{"compound": "bare Ru(0001) slab", "system": "surface Ru atom (bonded to 9 Ru, and to Cl of the adsorbate; level with the adsorbate-free surface's top heavy atom; one of 2 alike) beside intact adsorbed PCl3, adsorbed at an areal density of 0.99/nm²", "method": "r2SCAN ΔSCF on r2SCAN+rVV10 geometries", "remark": "its lab check passed, but had no case like this; at best metastable, as a reacted form is lower", "Ru 3d5/2 BE (vs. EF, one-point calibration to experiment) [eV]": 279.73, "Ru 3d5/2 binding energy shift relative to the substrate peak [eV]": -0.27, "initial-state term of ΔEB(Ru 3d5/2) relative to the substrate line [eV]": -0.22, "final-state (screening) contribution to the Ru 3d5/2 binding energy shift from the substrate line [eV]": -0.05}
{"compound": "bare Cu(100)", "system": "Ru atom (bonded to H and 6 C, and to 4 Cu of the surface) of intact adsorbed Ru(EtCp)2, coverage 0.99 per nm²", "method": "RPBE ΔSCF on r2SCAN+rVV10 geometries", "remark": "its lab check passed, but had no case like this; partly dissociated, with a bond stretched by over 18%; its calibration, in a metal, may not carry over; less sure for a transition metal in a compound", "Ru 3d5/2 BE (vs. EF, one-point calibration to experiment) [eV]": 279.61}